Calculated properties

tetragonal HfTiGe2O8 in I-4, at 4 GPa by vdW-DF3-opt1 -> volume per atom 9.7 Å3/atom